DFT results

Q: What does DFT-r2SCAN give for a C dangling bond (backed by three Si) with added SH near the interface of SiO2 on the polar faces of 4H-SiC (1.0 Å into the 4H-SiC from interface 2, the C face, (000-1), of 4H-SiC against SiO2) (remark: one site in one model; shallow levels aren't counted; a lower structure may be missing; its depth differs with its charge)?
A: The stable net charge throughout the forbidden gap of the 4H polytype of SiC is 0.00 e.